Computed values

r²SCAN predicts that ZnBeSi2N4 (I-4) has a mean Bader basin volume (Zn) of 9.6 Å³, a mean Bader basin volume (Be) of 1.7 Å³, a mean Bader basin volume (Si) of 3.2 Å³ and a mean Bader basin volume (N) of 14.1 Å³.

r²SCAN gives NiPt2Sc (No. 123) a bulk modulus of 198 GPa.

r²SCAN predicts that CCo2La2Sn2 (No. 12) has a reflectance (450 nm) of 43 %, a reflectance (550 nm) of 45 %, a reflectance (633 nm) of 48 % and a reflectance (650 nm) of 48 %.

r²SCAN shifted to the HSE06 gap with spin–orbit coupling gives NaCa2AcO4 (I4/mmm) an onset of direct absorption at 1 per μm of 5.17 eV, a calculated onset above band gap of 1.18 eV, an onset of direct absorption at 10 per μm of 5.96 eV, a direct absorption at 589 nm of 0.00 per μm and an efficiency of an ideal solar cell 0.5 μm thick by direct absorption of 0.0 %.

r²SCAN predicts that CoMnSb (No. 129) has a quadrupole coupling size (Co) of 27.1 MHz, a highest NQR line (Co) of 5.80 MHz, a field gradient Vzz (Sb) of -7.75 ×10²¹ V/m², a field gradient's asymmetry (Sb) of 0.00, a quadrupole coupling size (Sb) of 102 MHz and a highest NQR line (Sb) of 30.5 MHz.

r²SCAN+rVV10 gives Cs4PaSc3Se8 (No. 166) a sizes of spin moments (with spin-orbit coupling, Pa) of 0.94 μB.

HSE predicts that Mo2O15P4 (No. 4) has a calculated least direct gap of 3.30 eV.

r²SCAN predicts that LaAg3Ga2 (Cmmm) has an interband ε2 (3 eV) of 9.6 and an interband ε2 (5 eV) of 6.5.